Computed values

crystal, symmetry, method, formation enthalpy [eV/atom]
Na2Pa2Ta2O11, C2/c, r2SCANh, -3.26